DFT results

We ran r2SCAN ΔSCF on r2SCAN+rVV10 geometries on a surface Si atom (bonded to O and 2 Si, and to O of the adsorbate; 1.5 Å below the adsorbate-free surface's top heavy atom) beside reacted SO2 (inserted into a surface Si-Si bond) on Si(100)-(2×1), with one OH and one H on each dimer, and every OH on the same side of the row (coverage 0.85 per nm²) (remark: its lab check passed, but had no case like this; the surface is metastable, as it has a lower form; other products may be lower) and found that its Si 2p3/2 binding energy (referenced to the vacuum level of the adsorbate-free surface, calibrated to one measured line) is 105.34 eV, its XPS chemical shift of Si 2p3/2 from the substrate component is 1.77 eV, its Si 2p3/2 initial-state shift vs. the substrate line is 1.07 eV and its core-hole screening contribution to the Si 2p3/2 BE shift relative to the substrate signal is 0.70 eV.